Formula  Symmetry  System  Method  Remark  Result
the reaction AlF* → Al* + F* on Al/Ir-terminated IrAl(110)  -  -  harmonic transition-state theory on rev-vdW-DF2  this method missed its lab check on barriers  log10 of the forward rate coefficient in s⁻¹ at 200 °C -6.2; log10 of the forward rate coefficient in s⁻¹ at 300 °C -3.0; log10 of the forward rate coefficient in s⁻¹ at 400 °C -0.7; log10 of the reverse reaction rate per site in s⁻¹ at unit coverages and 300 °C 11.1; log10 of the reactive sticking coefficient at 300 °C 0.0
hydroxylated (-111) surface of monoclinic HfO2, bearing 2.3 terminal and 2.3 bridging OH groups per square nanometre  -  reaction O-Hf(C5H5)(NMe2)2* + O → O-Hf(C5H5)(NMe2)(NMeCH2)* + OH (hydrogen abstraction by a radical; following O-H* + HfCp(NMe2)3 → O-Hf(C5H5)(NMe2)2* + HNMe2; the grafted Hf is bonded to two O of the surface), 1.31 nm² cell  r2SCAN+rVV10  -  ΔZPE of reaction (separated reactants → separated products) -0.12 eV
the gas-phase dissociative electron attachment e⁻ + dmbd → CH3C(CH2)C(CH)CH3⁻ + H  -  parent molecule: 2,3-dimethyl-1,3-butadiene  B2GP-PLYP-D3(BJ)//ωB97X-D3(BJ)  not checked against measurements  thermochemical threshold at 0 K 3.71 eV
an adatom of Sc on free-standing monolayer h-BN  -  -  DFT-HSE06  the conduction band edge is a weakly bound state; such values missed their lab check  charge-state transition level (2+/+) under the CBM 6.41 eV; charge-state transition level (+/0) under the CBM 3.08 eV
solution-phase reaction H3PO4 + GaCl2(AsH2)(H2O) → P(O)(OH)2(OGaCl2(H2O)) + AsH3 (solvent: water)  -  undissociated molecules at 1 mol/L in pure water, no explicit solvent  PBE0-D3(BJ)/SMD//B3LYP-D4  checked against only a few measurements  free-energy change ΔG from reactants to products at 25 °C -19.3 kJ/mol
porous low-k organosilicate glass (SiCOH) with two methyl groups per three Si atoms (simulated as Si27C18O45H54)  -  one CO2 molecule, at one cell's lowest site, centred 2.64 Å from the nearest atom of the undisturbed glass, closest contact O to H 2.58 Å  r2SCAN on r2SCAN+rVV10 geometries  not checked against measurements; the glass is a bond-switching model  binding energy of the dissolved species in the host (free gas as zero, negative if bound) -0.18 eV
Ir  Fm-3m, cubic  Ir-site Ar impurity at the 60° dislocation (b = 1/2⟨110⟩), Burgers vector 1/2⟨110⟩, line along ⟨110⟩, glide plane (111), one defect per 8.1 Å of line  DFT-PBEsol  the same calculation in r2SCAN missed its lab check in other metals  defect–dislocation interaction energy, with attraction counted as positive 2.04 eV
aqueous SiF3-OSiF3 + HF + H3O⁺ reaction (Si–O cleavage, SiO2 cluster model)  -  3 further explicit waters, etchant at 1 mol/L, its parts already together, associative path  LC-ωPBE-D3(BJ)/SMD//B3LYP-D4  this method missed its lab check; the change with temperature is unreliable; rough, as its top isn't a saddle  log10(k_Eyring/s⁻¹) per bond at 80 °C with 1 mol/L pre-associated etchant 5.6
SiC  P63mc, hexagonal  interstitial copper at a (0001) single Shockley-type stacking fault, (3,1) in Zhdanov notation,, 4H polytype, Zhdanov numbers counted towards the Si face, charge +1  HSE06 on r2SCAN geometries (VASP)  not checked against measurements; uncertain by about 0.005 eV from the potential step across the fault  ΔE_seg (most stable site in or adjacent to the polar fault vs. the side where the guest is lower in energy, < 0 if bound) 0.014 eV
Sb substituting for Si at the (110) twin boundary in MnP-type NiSi  -  substituting for Si 1.9 Å from the boundary plane, one solute atom per 0.68 nm²  DFT-r2SCAN  not checked against measurements  E_seg relative to a substitutional site in bulk NiSi (negative if bound) 0.04 eV
reaction H2* → 2 H* on Mo(110) precovered with 2.3 PhEt per nm²  -  1.75 nm² cell, PhEt: ethylbenzene  rev-vdW-DF2  -  d_TS(H–H) of the breaking bond 1.06 Å; rigid-slab imaginary frequency at the first-order saddle point, given as a positive number 713 cm^-1; net Bader charge of the adsorbate at the transition state -0.34 e; ZPE(TS) − ZPE(reactant state) -0.07 eV
clean (0001) surface of ruthenium  -  HfCl4 adsorbed on a full inhibitor layer of benzotriazole (bound by benzotriazole → C6H5N3*; 1.9 per nm²), less one molecule per cell,, 1.57 nm² cell  transition-state theory on optB88-vdW//r2SCAN+rVV10  not checked against measurements; with estimated vibrations  Arrhenius activation energy E_a,des for desorption of the intact molecule, T = 250 °C 2.61 eV; lg(k_des/s⁻¹), molecular desorption, T = 150 °C -13.5; lg(k_des/s⁻¹), molecular desorption, T = 250 °C -7.5; lg(k_des/s⁻¹), molecular desorption, T = 350 °C -3.5
clean Si(111)-2×2 with adatoms  -  band of the symmetric Si-H stretch of SiH3 bonded to Si (one mode per cell) at the reacting site after the step Si2H6(g) → Si2H5* + H* (at an adatom and the nearest rest atom (bare Si and bare Si)), 1.5 nm² cell  rev-vdW-DF2  the product may have lower forms  mean length of the bonds involved in the stretch 1.499 Å
2H-AlN  -  missing N atom adjacent to a missing Al atom, charge +1, spin 1/2, about C1 symmetry, nucleus: Al with 4 N at 1.86 to 1.89 Å, 1.86 Å from the atom with the most spin  DFT-HSE06  the isotropic part lacks core polarization  smallest-magnitude principal value of the ²⁷Al hyperfine tensor -26.2 MHz; intermediate-magnitude principal component of A(²⁷Al) -30.2 MHz; largest-magnitude principal value of the ²⁷Al hyperfine tensor -30.8 MHz
gas-phase ion-pair formation e⁻ + HfCl2(NMe2) → HfCl2⁺ + NMe2⁻ + e⁻  -  -  ωB97M-V//ωB97X-D3(BJ)  not checked against measurements  thermochemical threshold at 0 K 11.14 eV
bare TiSi2(001) in the C54 phase  -  reaction Ru(cymene)(chd) → C16H21Ru* + H* (by C-H scission; Ru(cymene)(chd) = (1,3-cyclohexadiene)(p-cymene)ruthenium), 1.57 nm² cell  RPBE//r2SCAN+rVV10  not checked against measurements; the slab has a lower form  reaction energy to the adsorbed products, relative to the separated reactants -0.57 eV
an isolated pair of neutral B and Pt atoms  -  lowest electronic state found, head-on collision, by centre-of-mass energy  scalar-relativistic CCSD(T)  not checked against measurements; lacks spin-orbit coupling, which matters here  turning-point distance for a collision energy of 1 eV 1.326 Å; turning-point distance for a collision energy of 3 eV 1.285 Å; turning-point distance for a collision energy of 10 eV 1.185 Å; turning-point distance for a collision energy of 30 eV 1.033 Å; turning-point distance for a collision energy of 100 eV 0.828 Å
Ti3B4  Immm, orthorhombic  (101) top surface, current along [010], single crystal with fully diffuse surfaces  r2SCAN + a Boltzmann size-effect model  not checked against measurements; its bulk resistivity comes from a calculation that missed its lab check  line resistivity at 295 K (5 nm CD, aspect ratio 1) 60.5 micro-ohm cm; line resistivity at 295 K (10 nm CD, aspect ratio 1) 38.5 micro-ohm cm; line resistivity at 295 K (20 nm CD, aspect ratio 1) 27.3 micro-ohm cm
the gas-phase dissociative electron attachment e⁻ + tBuCHO → (CH3)2CCHO⁻ + CH3  -  parent molecule: 2,2-dimethylpropanal  B2GP-PLYP-D3(BJ)//ωB97X-D3(BJ)  not checked against measurements  thermochemical threshold at 0 K 1.69 eV
single Bi atom on suspended single-layer 1T-SnS2 with one V_S in the top face  -  -  r2SCAN+rVV10  not checked against measurements; may not be converged; from below, a trap on the path costs more to leave  permeation barrier through the sheet from the upper side, relative to the adsorption site where the atom lands 2.45 eV; penetration barrier from below, relative to the landing site 1.76 eV
low-density amorphous InGaZnO4 (5.24 g/cm³)  -  O atom (bonded to 2 In and 1 Zn at 1.85 to 2.10 Å), defect-free, quenched sample 3  r2SCAN with semicore states  such values missed their lab check; a learned potential made the glass  ¹⁷O quadrupolar coupling constant C_Q 4.83 MHz
amorphous Ga-Zn oxide (Ga:Zn = 1:2)  -  Ga atom (bonded to 4 O and 1 H; to 5 O without the defect; 1.85 Å from the defect) at an O vacancy holding two H (charge +2; as one H on metal and a hydroxyl; the missing O was bonded to 1 Ga and 3 Zn; nearest metals Ga at 1.9 Å, Zn at 1.9 Å, Zn at 2.1 Å, Zn at 2.8 Å and Zn at 3.3 Å)  LAK on r2SCAN geometries  such values missed their lab check; a learned potential made the glass  nuclear quadrupole coupling constant C_Q of ⁷¹Ga 14.3 MHz
nitrogen substituting for oxygen in amorphous indium gallium zinc oxide (In:Ga:Zn = 4:2:3)  -  mean over sites  HISS  a learned potential made the glass; not checked against measurements, and a related check on crystals missed; a single hole may be bound too weakly  defect correlation energy U_eff 0.32 eV
second transition state in the aqueous oxidation of the Si-Si bond of Si(SiH3)3-SiH3 (a cluster model of silicon) by HO2⁻  -  3 further explicit waters, etchant at 1 mol/L, multistep oxidation; at this point: Si-Si breaks  ωB97M-V/SMD//B3LYP-D4  -  Si(central)–Si(leaving) Wiberg index 0.23; partial charge on the central Si from IAO population analysis -0.45 e; IAO charge on the leaving Si 0.91 e
one Bi atom on free-standing pristine graphene  -  at the transition state for passing through  r2SCAN+rVV10  the spin state depends on the k-mesh  Hirshfeld magnetic moment of Bi 0.45 μ_B; N↑ − N↓ 3 μ_B
Ni in place of one Si atom 0.6 Å below the Co/Si-terminated CoSi(100) surface  -  -  rev-vdW-DF2  -  Ni height above the topmost atoms of the clean surface -0.74 Å; off-site displacement of Ni 0.10 Å; nearest Ni–Co separation 2.36 Å; nearest Ni–Si separation 2.54 Å; Bader charge on Ni -0.06 e; maximal displacement magnitude among host atoms 0.12 Å
slab model of the orthorhombic Pca21 ZrO2 (111) surface (free-standing, 5 cation layers)  -  polar axis c, in-plane lattice relaxed, with areas as cut, with 1 × (OH⁻ added on the positive face and H⁺ added on the negative face) per 46 Å² cell  r2SCAN+rVV10  the same calculation in HSE06 missed its lab check; sensitive to the arrangement of H; the k-mesh can miss a band edge  ionisation energy I from bulk E_v at the surface with positive bound charge 6.49 eV; bulk-referenced ionization potential of the negatively polarized surface 6.53 eV
isolated neutral Br–Ru atom pair  -  lowest electronic state found, positive if the Ru end is positive  scalar-relativistic r2SCAN  -  net electric dipole at a pair distance of 2.2 Å 3.34 D
gas-phase proton-transfer reaction Al(CH3)2Cl + HI → Al(CH3)ClI + CH4  -  -  CCSD(T)//ωB97X-D3(BJ)  the same calculation in ωB97M-V missed its lab check on activation energies; its basis overbinds saddles with such heavy atoms, so the barrier is probably too low  enthalpy barrier at 298 K with respect to the free reactants on the singlet potential energy surface 16.2 kJ/mol
polar orthorhombic (Pca21) ZrO2 with Al on 12.5% of the cation sites, Ge on 6.25% of the cation sites and compensating vacancies on 3.12% of the O sites  -  stress-free, one quasi-random Zr26Al4Ge2O62 cell  DFT-HSE06  not checked against measurements; the polar phase is strongly distorted  computed E_g (counting any defect levels) 5.3 eV
clean (110) surface of tungsten  -  MoCl5 adsorbed on a full inhibitor layer of bis(dimethylamino)dimethylsilane (bound by SiMe2(NMe2)2 → SiC4H12N* + C2H6N*; 1.3 per nm²), 1.48 nm² cell  rev-vdW-DF2//r2SCAN+rVV10  not checked against measurements; the adsorbed precursor is ionized, so this holds only at about one per cell  molecular adsorption energy (negative if bound) -1.63 eV
one Fe atom on suspended single-layer 1T-HfS2 with a closest-spaced pair of V_S, one per face  -  -  r2SCAN+rVV10  this method missed its lab check  depth of the deepest binding site below the free-atom energy (positive if bound) 4.24 eV; saddle-point energy for permeation relative to the free atom -2.27 eV; E_f at the lowest-energy site (μ_Fe = bulk Fe) 0.65 eV; energy change on moving one Fe atom from the bulk to the transition state for crossing the sheet 2.62 eV; most favorable site energy, adatom on the perfect sheet as reference -0.63 eV; energy at the through-sheet saddle point with respect to an adatom on the defect-free sheet 1.34 eV